DFT results

compound & symmetry & case & theory & remark & result & lab value \\
\hline
ordered Ge2.5Si0.5N4 & I-4 & - & rev-vdW-DF2 & - & mean electron mass 0.24 electron masses & - \\
GaInO3 & P63/mmc & - & DFT (PBE) & without LO-TO splitting & top optical phonon 626 cm⁻¹ & - \\
Cu-Co-Al compound CuCoAl2 & Fm-3m & - & PET-OMat-S (machine-learned potential) & - & volume 12 Å³ per atom & - \\
Ni2In-type Mn2Sn & P6_3/mmc & under uniaxial strain of -0.5% in the [1-100] direction & DFT (PBE) & - & lattice constant a 4.482 Å; lattice constant c 5.474 Å; density 7.942 g/cm³; mean distance to the nearest neighbour 2.639 Å; shortest distance from Mn to its first shell of neighbours 2.591 Å; longest distance from Mn to its first shell of neighbours 2.940 Å & unstrained Mn2Sn (Ni2In type, P63/mmc): a = 4.379, c = 5.486 Å \\
InBPAs & R3m & - & PET-OMat-S (machine-learned potential) & - & elastic constant C44 41.08 GPa & - \\
barium zirconium titanium oxide (Ba2ZrTiO6) & P4mm & -1.5% equibiaxial strain in (110) & DFT (PBE) & - & strain normal to the (110) plane 0.965 % & - \\
niobium nitride (NbN) & I4_1md & - & DFT (PBE) & - & computed smallest direct gap 0.676 eV & - \\
Rb2Zn3N2Te & P6/mmm & - & DFT-LDA & - & hole mass (harmonic mean over directions) 0.579 m_e & - \\